Calculated properties

| Crystal | Space group | Case | Theory | Remark | Result |
|---|---|---|---|---|---|
| Al₂Ta₄CN | P-3m1 | neutral interstitial O atom, simulation box of 32 atoms | r2SCAN meta-GGA | - | density of electronic states g(E) within roughly 0.4 eV on either side of the Fermi level 0.292 states/eV per atom |
| In₂Ca₂SrGe (010) surface | Cmcm | 17.5 Å slab | DFT (PBEsol) | - | electron work function 2.8 eV |
| Ga₂Ni₅Sb (100) surface | I4/mmm | 3.7 Å slab | r2SCAN meta-GGA | - | mean nearest-neighbour distance 2.420 Å; film thickness measured between the outermost atomic centers 2.646 Å; closest atom–atom distance 2.410 Å |
| AlIn₂NP₂ | Imm2 | - | MACE-MPA-0 (machine-learned potential) | - | bulk modulus B_0 87 GPa |
| β-CrRbCl₃ (100) surface | - | 12.0 Å slab | r2SCAN+rVV10 | not the ground state | maximum local spin moment 3.584 μB |
| trigonal BaSi2 | P-3m1 | neutral Ba-on-Si antisite, 54-atom cell | HISS | - | density of electronic states g(E) within roughly 0.4 eV on either side of the Fermi level 0.237 states/eV per atom |
| MoYN₃ | C2/c | Mo-site vanadium, 1/8 substitution | r2SCAN meta-GGA | - | calculated largest energy gap near the Fermi level 1.797 eV; calculated E_LUMO − E_HOMO 0.404 eV |
| D019 InNi₃ | - | In-site As, 1/6 substitution | DFT (PBEsol) | doubtful: the average over energy may be far from the value at the Fermi level itself, and can even change the other way | density of electronic states g(E) within roughly 0.4 eV on either side of the Fermi level 1.201 states/eV per atom |
| Ca2Zn4InGa3 | P-4m2 | - | r2SCAN+rVV10 | - | density of electronic states g(E) within roughly 0.4 eV on either side of the Fermi level 0.312 states/eV per atom |
| Pt₃La₃Ge | P-1 | neutral La-site vacancy (7-fold site), pure-element reservoirs, 28-atom supercell | HSE06 hybrid DFT | doubtful: it includes the strain energy of another functional's geometry | formation energy 3.3 eV |
| InPt₂Y₂ (100) surface | P4/mbm | 3.8 Å slab | HSE06 hybrid DFT | - | calculated E_gap 0.0 eV |
| ordered Mg₀.₂Cd₀.₄Hg₀.₄Te (100) surface | Imm2 | 9.2 Å slab | HSE06 hybrid DFT | - | calculated minimum direct band gap 1.825 eV |
| CoPt | P4/nmm | - | PET-OMat-S (machine-learned potential) | - | elastic modulus C44 106.4 GPa; Poisson's ratio (Voigt–Reuss–Hill average) 0.310; isotropic aggregate V_P 4.568 km/s; shear sound speed (polycrystalline) 2.399 km/s; elastic Debye temperature θ_D 336.4 K |
| In₂AgSc₃ | P-3m1 | - | DFT (PBEsol) | - | density of electronic states g(E) within roughly 0.4 eV on either side of the Fermi level 0.830 states/eV per atom; modulus of rigidity (Hill average) 28.61 GPa; Young's modulus (Voigt–Reuss–Hill average) 76.74 GPa; elastic modulus C11 142.1 GPa; elastic modulus C12 59.69 GPa; elastic modulus C13 40.68 GPa |
| Zn₆Ti₂Sc | P6/mmm | - | PET-MAD-S 1.6 (machine-learned potential) | - | lowest zone-centre optic mode frequency (negative when imaginary) 88.81 1/cm |
| Cd4HgSe2Te3 | R3m | (010) surface, 9.0 Å film | r2SCAN+D3(BJ) | - | calculated E_gap 1.5 eV |